Computed values

non-crystalline InGaZnO4 formed by cooling at 270 kelvin per picosecond, O atom (bonded to 1 In and 3 Zn; 2.69 Å from the defect) at an O vacancy holding two H (charge +2; as one H on metal and a hydroxyl; the missing O was bonded to 2 In, 1 Ga and 1 Zn; nearest metals Ga at 1.7 Å, Zn at 2.2 Å, In at 2.3 Å, In at 2.3 Å and In at 3.7 Å) | HSE06 on r2SCAN geometries (remark: such values missed their lab check; a learned potential made the glass) | C_Q(¹⁷O): 3.12 MHz